- interstitial molecular O<sub>2</sub> in amorphous gallium zinc oxide (Ga:Zn = 1:5), charge -2, as a peroxide ion, with O bonded to Zn at 2.00 Å, Zn at 2.01 Å, and O bonded to Zn at 2.03 Å, Zn at 2.04 Å, Zn at 2.18 Å: r2SCAN (remark: a learned potential made the glass) length of the O-O bond 1.488 Å, highest harmonic vibrational frequency of the defect atoms (host fixed) 853 cm-1, mean QTAIM charge of those O atoms -0.70 e
- interstitial molecular O<sub>2</sub> in amorphous indium zinc oxide (In:Zn = 2:1), charge -2, as a peroxide ion, with O bonded to In at 2.16 Å, In at 2.22 Å, and O bonded to In at 2.21 Å, In at 2.30 Å, In at 2.35 Å: r2SCAN (remark: a learned potential made the glass; in a larger cell the conduction band may take its electrons) length of the O-O bond 1.455 Å, highest harmonic vibrational frequency of the defect atoms (host fixed) 932 cm-1, mean QTAIM charge of those O atoms -0.71 e